DFT results

At the RPBE level, interfacial diffusion of Hf at the Rh(111)/α-quartz SiO2(0001) coincidence interface with O termination (lattices matched 13:4 by surface cells, in-plane rotation 13.9°, SiO2 lattice strained to fit by -1.5% and -1.5%) (remark: the same calculation in r2SCAN missed its lab check; an idealized interface; metastable, as the host can rebuild around the defect) shows an energy of the pair of substitutional Hf and a vacancy on Rh sites above the most stable state of Hf there of 0.10 eV and an energy of the Hf interstitial or interstitialcy above the most stable state of Hf there of 0.11 eV.